DFT results

Calculations on Si3Ge (P-4m2) with Al on 1.56% of the Ge sites (1.9×10²⁰ cm⁻³) (ordered alloy, periodic array of neutral dopants, at the undoped r2SCAN lattice, no spin-orbit coupling) with LAK on r²SCAN geometries (remark: not checked against measurements) yield an energy of the conduction valley at 0.33 of the way from Γ to Z relative to the band edge (undoped host) of 0.156 eV and a change on doping in the energy of the conduction valley at 0.33 of the way from Γ to Z relative to the band edge of -0.005 eV.
Calculations on Si3Ge in the P-4m2 structure with 6.25% substitution of Ge by As (7.5×10²⁰ cm⁻³) (ordered alloy, neutral dopants in a periodic supercell, undoped r2SCAN lattice parameters, without SOC) with TASK on r²SCAN geometries (remark: not checked against measurements) yield an energy of the conduction valley at 0.33 of the way from Γ to Z relative to the band edge (undoped host) of 0.254 eV and a change on doping in the energy of the conduction valley at 0.33 of the way from Γ to Z relative to the band edge of 0.059 eV.
With TASK on r²SCAN geometries, we obtain for Si3Ge in the P-4m2 structure with 3.12% substitution of Ge by B (3.8×10²⁰ cm⁻³) (ordered alloy, neutral dopants in a periodic supercell, undoped r2SCAN lattice parameters, without SOC) (remark: not checked against measurements) an energy of the conduction valley at 0.33 of the way from Γ to Z relative to the band edge (undoped host) of 0.254 eV and a change on doping in the energy of the conduction valley at 0.33 of the way from Γ to Z relative to the band edge of -0.013 eV.
With LAK on r²SCAN geometries, we obtain for gallium-doped Si3Ge (P-4m2) with [Ga_Ge] = 1.5×10²¹ cm⁻³ (12.5% of that sublattice) (ordered alloy, neutral dopants in a periodic supercell, undoped r2SCAN lattice parameters, without SOC) (remark: not checked against measurements) an energy of the conduction valley at 0.33 of the way from Γ to Z relative to the band edge (undoped host) of 0.156 eV and a change on doping in the energy of the conduction valley at 0.33 of the way from Γ to Z relative to the band edge of -0.025 eV.
With HSE06 on r²SCAN geometries, we obtain for Si3Ge (P-4m2) with C on 6.25% of the Ge sites (7.5×10²⁰ cm⁻³) (ordered alloy, periodic array of neutral dopants, at the undoped r2SCAN lattice, no spin-orbit coupling) (remark: not checked against measurements) an energy of the conduction valley at 0.33 of the way from Γ to Z relative to the band edge (undoped host) of 0.179 eV and a change on doping in the energy of the conduction valley at 0.33 of the way from Γ to Z relative to the band edge of -0.033 eV.
With LAK on r²SCAN geometries, we obtain for arsenic-doped Si3Ge (P-4m2) with [As_Si] = 1.5×10²¹ cm⁻³ (4.17% of that sublattice) (ordered alloy, periodic array of neutral dopants, site beside 2 Si and 2 Ge, at the undoped r2SCAN lattice, site symmetry mm2, no spin-orbit coupling) (remark: not checked against measurements; another form is close in energy, and other methods may prefer it) an energy of the conduction valley at 0.33 of the way from Γ to Z relative to the band edge (undoped host) of 0.156 eV and a change on doping in the energy of the conduction valley at 0.33 of the way from Γ to Z relative to the band edge of -0.042 eV.
With LAK on r²SCAN geometries, we obtain for P-4m2 Si3Ge with 1.56% of the Ge atoms replaced by P (1.9×10²⁰ cm⁻³) (ordered alloy, neutral dopants in a periodic supercell, undoped r2SCAN lattice parameters, without SOC) (remark: not checked against measurements) an energy of the conduction valley at 0.33 of the way from Γ to Z relative to the band edge (undoped host) of 0.156 eV and a change on doping in the energy of the conduction valley at 0.33 of the way from Γ to Z relative to the band edge of 0.010 eV.
With LAK on r²SCAN geometries, we obtain for Si3Ge (P-4m2) with Ga on 2.08% of the Si sites (7.5×10²⁰ cm⁻³) (ordered alloy, periodic array of neutral dopants, site beside 2 Si and 2 Ge, at the undoped r2SCAN lattice, site symmetry mm2, no spin-orbit coupling) (remark: not checked against measurements; another form is close in energy, and other methods may prefer it) an energy of the conduction valley at 0.33 of the way from Γ to Z relative to the band edge (undoped host) of 0.156 eV and a change on doping in the energy of the conduction valley at 0.33 of the way from Γ to Z relative to the band edge of 0.001 eV.
With TASK on r²SCAN geometries, we obtain for Si3Ge (P-4m2) with Bi on 4.17% of the Si sites (1.5×10²¹ cm⁻³) (ordered alloy, periodic array of neutral dopants, site beside 2 Si and 2 Ge, at the undoped r2SCAN lattice, site symmetry mm2, no spin-orbit coupling) (remark: not checked against measurements; another form is close in energy, and other methods may prefer it) an energy of the conduction valley at 0.33 of the way from Γ to Z relative to the band edge (undoped host) of 0.254 eV and a change on doping in the energy of the conduction valley at 0.33 of the way from Γ to Z relative to the band edge of -0.109 eV.
Calculations on Si3Ge in the P-4m2 structure with 2.08% substitution of Si by C (7.5×10²⁰ cm⁻³) (ordered alloy, periodic array of neutral dopants, site beside 4 Si, at the undoped r2SCAN lattice, site symmetry -42m, no spin-orbit coupling) with LAK on r²SCAN geometries (remark: not checked against measurements; another form is close in energy, and other methods may prefer it) yield an energy of the conduction valley at 0.33 of the way from Γ to Z relative to the band edge (undoped host) of 0.156 eV and a change on doping in the energy of the conduction valley at 0.33 of the way from Γ to Z relative to the band edge of 0.025 eV.
With HSE06 on r²SCAN geometries, we obtain for aluminum-doped Si3Ge (P-4m2) with [Al_Si] = 1.5×10²¹ cm⁻³ (4.17% of that sublattice) (ordered alloy, periodic array of neutral dopants, site beside 2 Si and 2 Ge, at the undoped r2SCAN lattice, site symmetry mm2, no spin-orbit coupling) (remark: not checked against measurements; another form is close in energy, and other methods may prefer it) an energy of the conduction valley at 0.33 of the way from Γ to Z relative to the band edge (undoped host) of 0.180 eV and a change on doping in the energy of the conduction valley at 0.33 of the way from Γ to Z relative to the band edge of 0.008 eV.
With LAK on r²SCAN geometries, we obtain for Si3Ge in the P-4m2 structure with 2.08% substitution of Ge by Al (2.5×10²⁰ cm⁻³) (ordered alloy, neutral dopants in a periodic supercell, undoped r2SCAN lattice parameters, without SOC) (remark: not checked against measurements) an energy of the conduction valley at 0.33 of the way from Γ to Z relative to the band edge (undoped host) of 0.156 eV and a change on doping in the energy of the conduction valley at 0.33 of the way from Γ to Z relative to the band edge of -0.011 eV.
Calculations on Si3Ge in the P-4m2 structure with 2.08% substitution of Si by N (7.5×10²⁰ cm⁻³) (ordered alloy, periodic array of neutral dopants, site beside 4 Si, at the undoped r2SCAN lattice, site symmetry m, no spin-orbit coupling) with HSE06 on r²SCAN geometries (remark: not checked against measurements) yield an energy of the conduction valley at 0.33 of the way from Γ to Z relative to the band edge (undoped host) of 0.179 eV.
Calculations on Si3Ge in the P-4m2 structure with 6.25% substitution of Ge by B (7.5×10²⁰ cm⁻³) (ordered alloy, neutral dopants in a periodic supercell, undoped r2SCAN lattice parameters, without SOC) with HSE06 on r²SCAN geometries (remark: not checked against measurements) yield an energy of the conduction valley at 0.33 of the way from Γ to Z relative to the band edge (undoped host) of 0.179 eV and a change on doping in the energy of the conduction valley at 0.33 of the way from Γ to Z relative to the band edge of -0.024 eV.
Calculations on gallium-doped Si3Ge (P-4m2) with [Ga_Si] = 1.5×10²¹ cm⁻³ (4.17% of that sublattice) (ordered alloy, periodic array of neutral dopants, site beside 2 Si and 2 Ge, at the undoped r2SCAN lattice, site symmetry mm2, no spin-orbit coupling) with TASK on r²SCAN geometries (remark: not checked against measurements; another form is close in energy, and other methods may prefer it) yield an energy of the conduction valley at 0.33 of the way from Γ to Z relative to the band edge (undoped host) of 0.254 eV and a change on doping in the energy of the conduction valley at 0.33 of the way from Γ to Z relative to the band edge of -0.001 eV.
With TASK on r²SCAN geometries, we obtain for Si3Ge in the P-4m2 structure with 1.04% substitution of Si by In (3.8×10²⁰ cm⁻³) (ordered alloy, periodic array of neutral dopants, site beside 2 Si and 2 Ge, at the undoped r2SCAN lattice, site symmetry mm2, no spin-orbit coupling) (remark: not checked against measurements; another form is close in energy, and other methods may prefer it) an energy of the conduction valley at 0.33 of the way from Γ to Z relative to the band edge (undoped host) of 0.254 eV and a change on doping in the energy of the conduction valley at 0.33 of the way from Γ to Z relative to the band edge of 0.003 eV.